Calculated properties

single N-for-O substitution in an amorphous InGaZnO₄ model obtained by cooling at 3 K ps⁻¹, defect charge -1, nitride anion with one Zn–N bond of 1.94 Å and three In–N bonds of 2.09, 2.18 and 2.23 Å | r2SCAN meta-GGA (remark: a learned potential made the glass) | highest defect-mode frequency in the harmonic, fixed-host approximation: 640 1/cm | Bader charge q_Bader of that N: -1.52 e
interstitial O in amorphous Ga-Zn oxide (Ga:Zn = 2:1), charge -2, as an oxide ion, with O bonded to Ga at 1.89 Å, Ga at 1.94 Å, Ga at 2.00 Å | r2SCAN meta-GGA (remark: a learned potential made the glass) | highest defect-mode frequency in the harmonic, fixed-host approximation: 576 1/cm | Bader charge q_Bader of that O: -1.33 e
F on O's site in amorphous In-Zn oxide (In:Zn = 5:1), charge +1, as a fluoride ion, with F bonded to In at 2.13 Å, In at 2.25 Å, In at 2.36 Å | r2SCAN meta-GGA (remark: a learned potential made the glass) | highest defect-mode frequency in the harmonic, fixed-host approximation: 356 1/cm | Bader charge q_Bader of that F: -0.79 e
Cl on O's site in amorphous In-Ga-Zn oxide (In:Ga:Zn = 4:1:1), charge +1, as a chloride ion, with Cl bonded to In at 2.49 Å, In at 2.53 Å, In at 2.57 Å | r2SCAN meta-GGA (remark: a learned potential made the glass) | highest defect-mode frequency in the harmonic, fixed-host approximation: 311 1/cm | Bader charge q_Bader of that Cl: -0.62 e
O interstitial in an amorphous Ga-Zn mixed oxide (Ga:Zn = 5:1 by moles of metal), charge -2, as an oxide ion, with O bonded to Ga at 1.84 Å, Ga at 1.89 Å, Zn at 1.95 Å | r2SCAN meta-GGA (remark: a learned potential made the glass) | highest defect-mode frequency in the harmonic, fixed-host approximation: 650 1/cm | Bader charge q_Bader of that O: -1.30 e
F_O defect in a-In-Ga-Zn-O with a cation ratio of In:Ga:Zn = 2:2:1, charge -1, as a fluoride ion, with two electrons trapped near it, with F bonded to Ga at 1.93 Å, Ga at 1.99 Å, In at 2.62 Å | r2SCAN meta-GGA (remark: a learned potential made the glass; in a larger cell the conduction band may take its electrons) | highest defect-mode frequency in the harmonic, fixed-host approximation: 427 1/cm | Bader charge q_Bader of that F: -0.80 e
N_O defect in a-In-Ga-Zn-O with a cation ratio of In:Ga:Zn = 3:2:1, charge -1, as a nitride ion, with N bonded to Ga at 1.86 Å, Ga at 1.87 Å, In at 2.12 Å, In at 2.18 Å | r2SCAN meta-GGA (remark: a learned potential made the glass) | highest defect-mode frequency in the harmonic, fixed-host approximation: 719 1/cm | Bader charge q_Bader of that N: -1.63 e
N_O defect in a-In-Ga-Zn-O with a cation ratio of In:Ga:Zn = 5:1:6, charge -1, as a nitride ion, with N bonded to Zn at 1.87 Å, Zn at 1.88 Å, Zn at 1.90 Å, Zn at 1.92 Å | r2SCAN meta-GGA (remark: a learned potential made the glass) | highest defect-mode frequency in the harmonic, fixed-host approximation: 704 1/cm | Bader charge q_Bader of that N: -1.50 e
O interstitial in an amorphous In-Zn mixed oxide (In:Zn = 1:2 by moles of metal), charge -2, as an oxide ion, with O bonded to Zn at 2.05 Å, In at 2.05 Å, Zn at 2.06 Å, In at 2.19 Å | r2SCAN meta-GGA (remark: a learned potential made the glass) | highest defect-mode frequency in the harmonic, fixed-host approximation: 548 1/cm | Bader charge q_Bader of that O: -1.27 e
F on O's site in amorphous In-Zn oxide (In:Zn = 1:3), charge -1, as a fluoride ion, with two electrons trapped near it, with F bonded to Zn at 2.06 Å, Zn at 2.09 Å, Zn at 2.18 Å | r2SCAN meta-GGA (remark: a learned potential made the glass; the ion has left its site, so it's more like an interstitial near a neutral vacancy; in a larger cell the conduction band may take its electrons) | highest defect-mode frequency in the harmonic, fixed-host approximation: 337 1/cm | Bader charge q_Bader of that F: -0.81 e
one excess H2O in molecular or dissociated (2 OH) form in a-InGaZnO (In/Ga/Zn = 2/1/3), charge 0, as two hydroxyls, with O bonded to Zn at 1.92 Å, Zn at 2.01 Å, In at 2.25 Å, and O bonded to Zn at 1.92 Å, Zn at 2.06 Å, Zn at 2.20 Å | r2SCAN meta-GGA (remark: a learned potential made the glass) | highest defect-mode frequency in the harmonic, fixed-host approximation: 3738 1/cm | mean Bader charge on those oxygen atoms: -1.27 e
substitutional N at the O site in amorphous In₂O₃, charge -1, as a nitride ion, with N bonded to In at 2.07 Å, In at 2.13 Å, In at 2.17 Å, In at 2.27 Å | r2SCAN meta-GGA (remark: a learned potential made the glass) | highest defect-mode frequency in the harmonic, fixed-host approximation: 621 1/cm | Bader charge q_Bader of that N: -1.49 e
F on O's site in amorphous Ga-Zn oxide (Ga:Zn = 1:2), charge +1, as a fluoride ion, with F bonded to Ga at 1.99 Å, Zn at 2.06 Å, Zn at 2.18 Å | r2SCAN meta-GGA (remark: a learned potential made the glass) | highest defect-mode frequency in the harmonic, fixed-host approximation: 396 1/cm | Bader charge q_Bader of that F: -0.80 e
F_O defect in a-In-Ga-Zn-O with a cation ratio of In:Ga:Zn = 2:1:1, charge state +1, F⁻ ion bound to Ga (2.02 Å), In (2.16 Å) and In (2.34 Å) | r2SCAN meta-GGA (remark: a learned potential made the glass) | highest defect-mode frequency in the harmonic, fixed-host approximation: 379 1/cm | Bader charge q_Bader of that F: -0.79 e
one added water molecule (whole or as two hydroxyls) in amorphous In-Ga oxide (In:Ga = 3:1), charge 0, as two hydroxyls, with O bonded to Ga at 1.95 Å, In at 2.14 Å, In at 2.30 Å, and O bonded to Ga at 1.88 Å, In at 2.24 Å | r2SCAN meta-GGA (remark: a learned potential made the glass) | highest defect-mode frequency in the harmonic, fixed-host approximation: 3164 1/cm | mean Bader charge on those oxygen atoms: -1.31 e
chlorine interstitial defect in amorphous In-Ga-Zn oxide of metal composition In:Ga:Zn = 2:3:1, charge -1, as a chloride ion, with Cl bonded to Zn at 2.30 Å, Zn at 2.41 Å, Ga at 2.58 Å | r2SCAN meta-GGA (remark: a learned potential made the glass) | highest defect-mode frequency in the harmonic, fixed-host approximation: 320 1/cm | Bader charge q_Bader of that Cl: -0.68 e